Simulation summary

We ran harmonic transition-state theory on rev-vdW-DF2 on the reaction Al(CH3)2Cl* + RuCl2(CO)3* → Al(CH3)2Cl2* + RuCl(CO)3* on Al-terminated RuAl(100) (remark: this method missed its lab check on barriers; close to its periodic image, so may depend on the cell's size; no saddle, as the path falls straight to the products) and found that its log10 of the forward rate constant in s⁻¹ (200 °C, per site at unit coverages) is 11.3, its log10 of the forward rate constant in s⁻¹ (300 °C, per site at unit coverages) is 11.4, its log10 of the forward rate constant in s⁻¹ (400 °C, per site at unit coverages) is 11.6 and its log10 of the backward rate constant in s⁻¹ (300 °C, per site at unit coverages) is 7.3.
We ran harmonic transition-state theory on r2SCAN+rVV10//rev-vdW-DF2 on WHOCl₃* + H* -> WOCl₃* + H₂* on W (110) (remark: the same calculation in rev-vdW-DF2 missed its lab check on barriers; the barrier may be far too high, as the path may not begin at the reactant's lowest pose; only an estimate, as no saddle converged) and found that its log10 of the forward rate constant in s⁻¹ (200 °C, per site at unit coverages) is 3.6, its log10 of the forward rate constant in s⁻¹ (300 °C, per site at unit coverages) is 5.3, its log10 of the forward rate constant in s⁻¹ (400 °C, per site at unit coverages) is 6.5 and its log10 of the backward rate constant in s⁻¹ (300 °C, per site at unit coverages) is 8.5.